When monoclinic MoCrAs2P2 [Cm] is calculated with PBEsol+DMFT, the largest paramagnetic-state d-shell local moment at long times is 0.320 μ_B, the largest instantaneous d-shell moment m_inst is 1.949 μ_B and the effective mass enhancement is 1.228.